DFT results

1. In3GaP4 (space group P-43m, #215), phosphorus-on-gallium antisite defect: HSE06 transition level above valence band (+2/+1) 1.05 eV, transition level below conduction band (+2/+1) 0.52 eV, transition level above valence band (+1/0) 1.11 eV, transition level below conduction band (+1/0) 0.46 eV
2. Ba3ZrSn2O9 (space group P-3m1, #164), (01-11) slab, top layer Ba3O3, then ZrSn2O6, from the bulk band edges: HSE06 ionization energy 4.77 eV
3. KCuZrS3 (space group Cmcm, #63), potassium monovacancy: HSE06 transition level above valence band (0/-1) 0.01 eV, transition level below conduction band (0/-1) 1.48 eV
4. PbB4O7 (lead tetraborate) (space group Pmn21, #31), carbon atom occupying an oxygen lattice site, site multiplicity 4, Wyckoff letter b, coordinates 0.22, 0.87, 0.32: HSE06 (remark: further charges may be stable) transition level above valence band (+4/+2) 1.33 eV, transition level below conduction band (+4/+2) 4.30 eV, transition level above valence band (+2/0) 1.79 eV, transition level below conduction band (+2/0) 3.84 eV, transition level above valence band (0/-1) 1.97 eV, transition level below conduction band (0/-1) 3.65 eV
5. rutile germanium(IV) oxide, neutral oxygen monovacancy, O-rich limit: r2SCAN unrelaxed formation energy 5.28 eV, change of net moment 0.0 μB
6. Ba3Te2O9 (space group P63/mmc, #194), potassium atom occupying a barium lattice site, 4f (1/3, 2/3, z) with z = 0.56: r2SCAN with HSE06 band edges (remark: further charges may be stable) emission width at 300 K (electron capture at charge 0) 0.68 eV
7. Cu2Al2SeS3 (space group C2), F on Se's site, in the growth that favours it most: r2SCAN with HSE06 band edges formation energy with Fermi level at valence band top (charge +1) 0.67 eV, formation energy with Fermi level at valence band top (charge -1) 4.83 eV, formation energy with Fermi level at valence band top (charge -2) 7.89 eV, formation energy with Fermi level at valence band top (charge -3) 10.74 eV
8. SnF4 (stannic fluoride) (space group I41/amd, #141), (100) slab, top layer F, then SnF2, from the bulk band edges: HSE06 ionization energy 12.84 eV
9. TiCuBi (space group Pmma): r2SCAN+rVV10 formation energy -0.10 eV/atom
10. MgAs2 (space group I4122), (100) surface, ending in 2 As over As, from the bulk band edges: HSE06 electron affinity 4.44 eV
11. HfZrO4 (hafnium zirconate) (space group Pc, #7), complex formed by a hafnium monovacancy and an oxygen monovacancy, ordered alloy phase: r2SCAN (remark: v_Hf can rearrange into a lower defect) binding energy (positive if they attract) (v_Hf(-4) + v_O(+2) → v_Hf–v_O(-2)) 2.94 eV, binding energy (positive if they attract) (v_Hf(-4) + v_O(+1) → v_Hf–v_O(-3)) 1.75 eV
12. Au2RuF8 (space group P-1, #2): r2SCAN+rVV10 exfoliation energy 21.7 meV/Å², exfoliation energy 82 meV/atom, layer ionisation energy 7.15 eV, layer electron affinity 6.91 eV